Simulation summary

## Cs2LiCoC6N6 (space group Fm-3m), neutral N vacancy, 32-atom cell
r2SCAN results
net spin moment of the cell: 1 μB
largest spin moment on one atom: 0.525 μB